Calculations on barium zirconium titanium selenide (Ba<sub>2</sub>ZrTiSe<sub>6</sub>) (space group Fm-3m) with HSE06 yield a calculated band gap of 0.28 eV.
With r2SCAN, we obtain for the Ag-In compound AgIn<sub>4</sub> (space group C2/m) a calculated band gap of 0.00 eV.
With HSE06, we obtain for Bi1 Cs1 Li4 Rb1 Sb1 (space group Pmm2, orthorhombic) (under 2 GPa pressure) a calculated band gap of 1.24 eV.
Calculations on rubidium platinum selenide (RbPt<sub>2</sub>Se<sub>3</sub>) (space group R-3m) with r2SCAN yield a calculated band gap of 1.20 eV.
Calculations on AlGa<sub>3</sub>PAs<sub>3</sub> (space group R3m) with LDA (remark: doubtful: the result may owe much to the strain of another method's geometry) yield a calculated band gap of 0.72 eV.
With OFR2, we obtain for Al<sub>3</sub>InPSb<sub>3</sub> (space group R3m) (cell parameters taken from GaAl<sub>3</sub>PSb<sub>3</sub>) a calculated band gap of 0.64 eV.
As measured, ZnSe (F-43m) has a band gap of 2.67 eV (cubic, 300 K). With HSE06, we obtain for zinc-blende ZnSe (space group F-43m) a calculated band gap of 2.44 eV.
Calculations on lanthanum gold silicide (LaAuSi) (space group Pmma) with HSE06 yield a calculated band gap of 0.00 eV.
With r2SCAN, we obtain for the Mn-Pb compound Mn<sub>3</sub>Pb (space group P6<sub>3</sub>/mmc) a calculated band gap of 0.00 eV.
Experiment gives unstrained ZnO (wurtzite, P63mc) a band gap of 3.37 eV. With HSE06, we obtain for wurtzite zinc monoxide ((10-10)-plane biaxial strain: -2%) a calculated band gap of 2.52 eV.
With vdW-DF-cx, we obtain for the Ti-Pd compound Ti<sub>5</sub>Pd (space group P4/mmm) a calculated band gap of 0.00 eV.
With PBEsol, we obtain for ordered Al<sub>1.5</sub>In<sub>0.5</sub>S<sub>3</sub> (space group Cm) ((001) plane strained biaxially by +3%, remaining dimensions unchanged) a calculated band gap of 2.37 eV.
With HSE06, we obtain for Al<sub>2</sub>NP (space group Pmn2<sub>1</sub>) ((001)-plane biaxial strain: +2%) a calculated band gap of 1.05 eV.
Calculations on zirconium hafnium nitride (Zr<sub>2</sub>HfN<sub>3</sub>) (space group Immm) (cell parameters taken from Zr<sub>2</sub>NbN<sub>3</sub>) with PBEsol yield a calculated band gap of 0.00 eV.
With rMS-RPBEl, we obtain for rubidium lithium thorium oxide (Rb<sub>2</sub>Li<sub>2</sub>ThO<sub>4</sub>) (space group C2/m) a calculated band gap of 3.87 eV.
Experimentally, As2S5 (amorphous) has an optical gap of 2.2 eV (optical absorption edge). With SCAN+rVV10, we obtain for As2S5 (space group Fdd2) a calculated band gap of 2.33 eV.
With rev-vdW-DF2, we obtain for the Ti-Co-Ir-Al compound Ti<sub>3</sub>CoIr<sub>2</sub>Al<sub>6</sub> (space group Cmmm) (at a pressure of 15 GPa) a calculated band gap of 0.00 eV.
Calculations on Sc6Sn2SiTe3 (space group C2/m) (at 1 GPa) with HSE06 yield a calculated band gap of 0.00 eV.
Calculations on mercury zinc selenide (Hg<sub>2</sub>ZnSe<sub>3</sub>) (space group P3m1) (at a pressure of 8 GPa) with HSEsol yield a calculated band gap of 0.53 eV.
With sX-LDA, we obtain for the Zr-Ag-Cu compound ZrAgCu (space group I4mm) a calculated band gap of 0.00 eV.
With HSE06, we obtain for strontium copper telluride (SrCu<sub>2</sub>Te<sub>2</sub>) (space group I4/mmm) (uniaxial strain ε = -2.4% along [100]) a calculated band gap of 0.98 eV.
With r2SCAN, we obtain for the Mg-Ta-Au compound MgTaAu<sub>2</sub> (space group I4/mmm) (cell parameters taken from MgTaIr<sub>2</sub>) a calculated band gap of 0.00 eV.
With HSE06, we obtain for NbWMo4 (space group P3m1) a calculated band gap of 0.00 eV.
Calculations on francium lutetium silver bromide (Fr<sub>2</sub>LuAgBr<sub>6</sub>) (space group Fm-3m) (uniaxial strain ε = +0.75% along [110]) with B1WC (remark: doubtful: the step to a band edge, which was taken from another method's bands, may not hold here) yield a calculated band gap of 4.00 eV.
In the lab, CuGaTe2 (phase not stated) shows a band gap of 1.23 eV (298 K, direct). Calculations on CuGaTe<sub>2</sub> (copper gallium ditelluride) (space group Cm) with HSE06 yield a calculated band gap of 0.00 eV.
With PBEsol, we obtain for magnesium nickel oxide (Mg<sub>3</sub>NiO<sub>4</sub>) (space group Pm-3m) (uniaxial strain ε = +3% along [110]) a calculated band gap of 1.04 eV.
With GW (G0W0 from r²SCAN), we obtain for InGa3P4 (space group Pm) a calculated band gap of 1.98 eV.
Calculations on the Ti-Ta-Mo compound TiTa<sub>2</sub>Mo (space group P4/mmm) with HSE06 yield a calculated band gap of 0.00 eV.
With HSE06, we obtain for BeZn3Te4 (space group P3m1) a calculated band gap of 2.52 eV.
Calculations on NaYO2 (space group P63/mmc) (-1% uniaxial strain along [11-20]) with r²SCAN+SOC yield a calculated band gap of 4.70 eV.
With GW (G0W0 from HSE06), we obtain for ordered InP<sub>0.2</sub>As<sub>0.8</sub> (space group I-4m2) a calculated band gap of 0.49 eV.
With DD-RSH-CAM, we obtain for Hf2GeN4 (space group I-42d) a calculated band gap of 3.14 eV.